r²SCAN+rVV10 predicts that a neutral Cd vacancy (VCd) in chalcopyrite CdSiAs2 (I-42d) has a M_tot(with vacancy) − M_tot(pristine) of 0.00 μB.
r2SCAN predicts that a neutral O vacancy (Vac_O) in tetragonal V2Ba2O5 (P4/mmm) has a M_tot(with vacancy) − M_tot(pristine) of 0.54 μB.
r²SCAN+rVV10 predicts that a neutral Ag vacancy (VAg) in monoclinic HgAg2SiTeSe3 (Cm) has a M_tot(with vacancy) − M_tot(pristine) of 0.00 μB.
r2SCAN predicts that a neutral N vacancy (VN) in baddeleyite-type NbON has a M_tot(with vacancy) − M_tot(pristine) of 0.00 μB.
r2SCAN predicts that a neutral N vacancy in Y2NS (R-3m) has a M_tot(with vacancy) − M_tot(pristine) of 0.00 μB.
r²SCAN+U predicts that a neutral O vacancy (VO) in tetragonal NpNa4O5 (I4/m) has a M_tot(with vacancy) − M_tot(pristine) of 0.00 μB.
r2SCAN predicts that a neutral Si vacancy (VSi) in willemite (Zn2SiO4) has a M_tot(with vacancy) − M_tot(pristine) of 0.00 μB.
r2SCAN gives a neutral Se vacancy (VSe) in monoclinic CdMg2Se3 (Cc) a M_tot(with vacancy) − M_tot(pristine) of 0.00 μB.
r²SCAN+rVV10 predicts that a neutral Bi vacancy in YBi3S6 (P21/m) has a M_tot(with vacancy) − M_tot(pristine) of 1 μB.
r2SCAN predicts that a neutral N vacancy (VN) in rhombohedral Ti5AuN4 (R-3m) has a M_tot(with vacancy) − M_tot(pristine) of 0.00 μB.
r2SCAN gives a neutral Al vacancy (VAl) in monoclinic AlCsTe3 (P2_1/c) a M_tot(with vacancy) − M_tot(pristine) of 1 μB.
r2SCAN predicts that a neutral Se vacancy (VSe) in monoclinic PdCuKSe5 (P2_1/m) has a M_tot(with vacancy) − M_tot(pristine) of 0.00 μB.